As3TeY4 (P63/mmc), Cl atom occupying a Te lattice site (Cl_Te), 1 out of 6; r²SCAN; substitution energy 0.23 eV